{"formula": "bromellite (beryllium monoxide)", "case": "F_O, charge state +1", "xc": "DFT (r2SCAN)", "remark": "such values missed their lab check, which had only other elements", "initial-state E_B(defective) − E_B(pristine) for Be 1s, averaged over 3 atoms 1.8 Å from the defect center [eV]": 1.17, "initial-state chemical shift of the beryllium 1s binding energy for one atom 1.9 Å from the centre of the defect, referenced to the perfect lattice [eV]": 1.15}